Simulation summary

compound, symmetry, system, method, computed band gap [eV]
Al2Ir3Mn, "P-3m1, no. 164", -, HSE, 0.00
Sc6FeZn5, Immm, "(001) surface, 13.7 Å film", HSE, 0.00
GaCuPt4, "C2/m, no. 12", "(100) slab, 22.0-Å-thick slab", vdW-DF2, 0.00
SnZn2SiN4, "Pmn2_1, no. 31", "(010) slab, 11.2-Å-thick slab", HSE, 2.50
Ag4Pd3, "Immm, no. 71", "(100) slab, 4.2-Å-thick slab", HSEsol, 0.00
Pd2Sc2Ge, "C2/c, no. 15", "(100) slab, 8.5-Å-thick slab", SG4, 0.00
NiFe, -, "(110) film, about 10 Å thick ({110} on the underlying cubic axes)", HSE12s, 0.00
Al5RhIr4, "P4/mmm, no. 123", "(110) slab, 4.2-Å-thick slab", r²SCAN, 0.00